Computed values

With PBEsol, we obtain for Al self-diffusion along the Σ5 (001) twist grain boundary in fcc Al (remark: the same calculation in r2SCAN missed its lab check) a migration barrier of the Al vacancy (along [310]) of 0.09 eV, a migration barrier of the Al vacancy (along [-130]) of 0.11 eV, a migration barrier of the Al self-interstitial (along [310]) of 0.20 eV and a migration barrier of the Al self-interstitial (along [-130]) of 0.20 eV.
Calculations on Al self-diffusion along the coincidence interface of Al(111) with N-terminated TiN(111) (matched at 13:12 surface cells, rotated by 16.1°, TiN strained by -1.7% and -1.7%) with r2SCAN (remark: this method missed its lab check; an idealized interface; may depend on the cell's width; the interface's composition is only metastable; the clean interface may be only metastable) yield a migration barrier of the Al vacancy (along [-101]) of 1.38 eV and a migration barrier of the Al vacancy (along [1-21]) of 1.38 eV.